Computed values

Task: estimate the DFT-r2SCAN result for Ca2PtO4 [Pbam, orthorhombic].
Answer: calculated band-gap energy 1.34 eV

Q: What does rVV10 give for MoPt2SiGe2 [Pmc21, orthorhombic]?
A: The calculated band-gap energy is 0.00 eV.